Ir5Ru [Cmmm] | HSE06 | density of states N(E) averaged over approximately E_F ± 0.4 eV: 0.665 states/eV per atom
Ta2AlTiC4 [P2/m] | HSE06 | density of states N(E) averaged over approximately E_F ± 0.4 eV: 0.166 states/eV per atom
GaCr4W [F-43m], Cd_{Ga}, 1 of 4 replaced | HSE06 | density of states N(E) averaged over approximately E_F ± 0.4 eV: 0.375 states/eV per atom
Ni7Nb [P-6m2], Nb_{Ni} (q = 0) (site 3 of 3), 24-atom supercell | AM05 (remark: doubtful: the average over energy may be far from the value at the Fermi level itself, and can even change the other way) | density of states N(E) averaged over approximately E_F ± 0.4 eV: 1.086 states/eV per atom
Ni3Ti-type Pd3Ti, W_{Pd} (site 2 of 2), 1 of 36 replaced | r²SCAN (remark: doubtful: the average over energy may be far from the value at the Fermi level itself, and can even change the other way) | density of states N(E) averaged over approximately E_F ± 0.4 eV: 0.414 states/eV per atom
Zn3AuSr2 [Imm2] | vdW-DF3-opt1 | density of states N(E) averaged over approximately E_F ± 0.4 eV: 0.614 states/eV per atom
Au5Pd5Mg2 [C2/m] | HSE12 | density of states N(E) averaged over approximately E_F ± 0.4 eV: 0.229 states/eV per atom
Nb2Ta4C3 [P31m], V_{Ta} (q = 0) (site 1 of 2), 27-atom supercell | HISS+SOC | density of states N(E) averaged over approximately E_F ± 0.4 eV: 0.277 states/eV per atom